Calculated properties

Crystal, Symmetry, Method, Real part of the dielectric function at 633 nm, Absorptive part ε_2 of the complex permittivity for 633 nm light
La₃Ag₈Al₃ intermetallic, #12, r²SCAN, -6.7, 18
CaHfAu₂ intermetallic, #123, r²SCAN, -1.5, 12
ZrIrIn₅ intermetallic, #123, r²SCAN, 3.0, 21
ordered Ta₂In₀.₅Al₀.₅C, #187, r²SCAN, 2.4, 13